Q: What does SevenNet-0 (machine-learned potential) give for PbTiO2Te (P4/mmm)?
A: The Voigt–Reuss–Hill shear modulus is 29.61 GPa, the E_Hill is 79.84 GPa, the second-order elastic constant C11 is 208.4 GPa, the second-order elastic constant C12 is 140.9 GPa, the second-order elastic constant C13 is 19.87 GPa and the second-order elastic constant C33 is 109.4 GPa.

Experiment gives GaP (F-43m) a shear modulus of 56.5 GPa and a Young's modulus of 140 GPa.
Task: estimate the GFN1-xTB (tight binding) result for NaCl-type GaP.
Answer: Voigt–Reuss–Hill shear modulus 36.44 GPa, E_Hill 94.98 GPa and structural energy difference relative to the Pa-3 form 180.3 meV per atom

Q: What does PET-OMat-S (machine-learned potential) give for Co3Cu (Cmmm)?
A: The Voigt–Reuss–Hill shear modulus is 80.60 GPa, the E_Hill is 211.0 GPa, the Poisson's ratio (Hill) is 0.309, the polycrystalline longitudinal sound velocity is 5.695 km/s, the transverse acoustic velocity v_T in polycrystalline form is 2.993 km/s and the Debye temperature from elastic constants is 446.8 K.

Q: What does PET-MAD-S 1.6 (machine-learned potential) give for InGa2N2As (Imm2)?
A: The Voigt–Reuss–Hill shear modulus is 42.95 GPa, the E_Hill is 114.8 GPa, the Poisson's ratio (Hill) is 0.337, the estimated Vickers hardness (empirical correlation) is 6.485 GPa, the polycrystalline longitudinal sound velocity is 5.306 km/s and the transverse acoustic velocity v_T in polycrystalline form is 2.633 km/s.